With r²SCAN+SOC, we obtain for electrons in Ca2BiGaO6 (space group P21/c) a thermopower at 600 K for a doping level of 1e+18 cm⁻³ of -524 uV/K, a thermopower at 600 K for a doping level of 1e+19 cm⁻³ of -328 uV/K, a thermopower at 600 K for a doping level of 1e+20 cm⁻³ of -149 uV/K and a thermopower at 600 K for a doping level of 1e+21 cm⁻³ of -46 uV/K. Calculations on SrCaS2 (space group P4/nmm) (at 600 K) with r²SCAN+rVV10 yield a κ_L along a of 5.4 W/m-K, a κ_L,b of 5.4 W/m-K and a c-axis lattice thermal conductivity of 3.5 W/m-K.